DFT results

Formula & Symmetry & Functional & Result \\
\hline
La2RhIn & Pnma & r2SCAN & shortest La–Rh distance 2.85 Å; shortest Rh–In distance 2.97 Å \\
Be2AmSi2O7 & Pmn21 & r2SCAN & shortest Be–O distance 1.60 Å; shortest Si–O distance 1.61 Å; shortest Am–O distance 2.63 Å \\
Pd8As (palladium arsenide) & I4/mmm & r2SCAN & shortest Pd–As distance 2.72 Å; shortest Pd–Pd distance 2.72 Å \\
La3Ni7Ag2 intermetallic & R-3m & r2SCAN & shortest Ni–Ni distance 2.51 Å; shortest Ni–Ag distance 2.65 Å; shortest La–Ni distance 2.91 Å; shortest La–Ag distance 3.00 Å \\
LaTh3As4 & Cmmm & r2SCAN+rVV10 & shortest Th–As distance 2.98 Å; shortest La–As distance 3.04 Å \\
NbZn5 intermetallic & Cmmm & r2SCAN & shortest Zn–Zn distance 2.54 Å; shortest Nb–Zn distance 2.71 Å \\
MgTi3C (magnesium titanium carbide) & Pm-3m & r2SCAN & shortest Ti–C distance 2.12 Å; shortest Mg–Ti distance 3.00 Å \\
PrNdCl3 & C2/m & r2SCAN+rVV10 & shortest Pr–Cl distance 2.82 Å; shortest Nd–Cl distance 2.84 Å \\
Fe4NiPd15 intermetallic & P4/mmm & r2SCAN & shortest Fe–Pd distance 2.68 Å; shortest Pd–Pd distance 2.72 Å; shortest Ni–Pd distance 2.73 Å \\
Sc3Pt2In intermetallic & P4/mmm & r2SCAN & shortest Sc–Pt distance 2.81 Å; shortest Sc–In distance 3.14 Å \\
Zr5Mn4Ga & Pmmm & r2SCAN & shortest Zr–Mn distance 2.92 Å; shortest Zr–Ga distance 2.94 Å \\
Eu2GdOsO6 (europium gadolinium osmium oxide) & R-3 & r2SCAN & shortest Os–O distance 2.00 Å; shortest Gd–O distance 2.26 Å; shortest Eu–O distance 2.42 Å \\